[LDA] (10-10) CaCuIn surface (#189), thickness t = 6.4 Å (remark: doubtful: it includes the strain energy of another functional's geometry): γ_surf = 1.02 J m⁻²
[PBEsol] (110) MoCo3Al2 surface (#123), thickness t = 5.8 Å: γ_surf = 2.74 J m⁻²
[SevenNet-0 (machine-learned potential)] (100) PtSnS surface (#29), thickness t = 9.2 Å: γ_surf = 0.37 J m⁻²
[TM] (11-20) ZrAuIn surface (#186), thickness t = 6.9 Å (remark: doubtful: it includes the strain energy of another functional's geometry): γ_surf = 1.81 J m⁻²
[PBEsol+SOC] (10-10) WNi2 surface (#191), thickness t = 14.0 Å: γ_surf = 2.99 J m⁻²
[PBEsol+D3] Cs2SiH6 (P-3m1), (11-20) surface, 5.7 Å film (remark: doubtful: it includes the strain energy of another functional's geometry): γ_surf = 0.40 J m⁻²
[r2SCAN] (010) CaAg2ZnF8 surface (#12), thickness t = 10.3 Å: γ_surf = 0.37 J m⁻²
[r²SCAN+SOC] (10-10) ZrCu3 surface (#194), thickness t = 9.7 Å (remark: doubtful: it includes the strain energy of another functional's geometry): γ_surf = 1.53 J m⁻²
[PET-OMAD-S (machine-learned potential)] (001) MgRh4Ge6 surface (#121), thickness t = 13.6 Å: γ_surf = 1.47 J m⁻²
[optB88-vdW] Ba2TiS3Se (Immm), (010) surface, 12.2 Å film (remark: doubtful: it includes the strain energy of another functional's geometry): γ_surf = 0.63 J m⁻²
[vdW-DF] SrPdAgAs2 (P4/nmm), (100) surface, 4.4 Å film (remark: doubtful: it includes the strain energy of another functional's geometry): γ_surf = 0.73 J m⁻²
[PET-MAD-S 1.6 (machine-learned potential)] (100) BeCdSe2 surface (#31), thickness t = 7.8 Å: γ_surf = 0.34 J m⁻²
[r2SCAN] MgPb4S4Se (C2/m), (100) surface, 11.8 Å film: γ_surf = 0.35 J m⁻²
[SCAN+rVV10] (0001) Nb3W surface (#166), thickness t = 4.6 Å (remark: doubtful: it includes the strain energy of another functional's geometry): γ_surf = 3.00 J m⁻²
[r2SCAN] MgCuP (P63mc), (11-20) surface, 9.9 Å film (remark: doubtful: the cells may differ in a second way, such as a distortion that only some of them made, so their differences needn't come from the stated change): γ_surf = 0.83 J m⁻²
[r²SCAN-L] (10-10) Nb2CoAl3 surface (#194), thickness t = 13.3 Å (remark: doubtful: it includes the strain energy of another functional's geometry): γ_surf = 1.99 J m⁻²
[rev-vdW-DF2] (100) CaAg2GeS4 surface (#23), thickness t = 16.9 Å (remark: doubtful: it includes the strain energy of another functional's geometry): γ_surf = 0.40 J m⁻²
[TM] (010) Sc2Ga3AlN6 surface (#65), thickness t = 19.2 Å (remark: doubtful: it includes the strain energy of another functional's geometry): γ_surf = 1.03 J m⁻²
[HISS+SOC] (001) zirconia surface (#12), thickness t = 13.0 Å (remark: doubtful: it includes the strain energy of another functional's geometry): γ_surf = 1.44 J m⁻²; vs measured: ZrO2 (amorphous): mean surface energy = 0.7 J/m² (surface enthalpy, derived from experimental data)
[SevenNet-0 (machine-learned potential)] (100) Rb2RuCl5Br surface (#107), thickness t = 3.5 Å: γ_surf = 0.10 J m⁻²
[r²SCAN+SOC] (100) Zr6B2CS3 surface (#12), thickness t = 15.0 Å (remark: doubtful: it includes the strain energy of another functional's geometry): γ_surf = 1.28 J m⁻²
[PET-OMAD-S (machine-learned potential)] Y2HfO5 (Cmcm), (001) surface, 5.4 Å film: γ_surf = 1.45 J m⁻²
[HSE06] BaPdSn (P213), (001) surface, 14.2 Å film (remark: doubtful: it includes the strain energy of another functional's geometry): γ_surf = 0.76 J m⁻²
[PBEsol] (010) PbSnSSe surface (#8), thickness t = 6.3 Å: γ_surf = 0.47 J m⁻²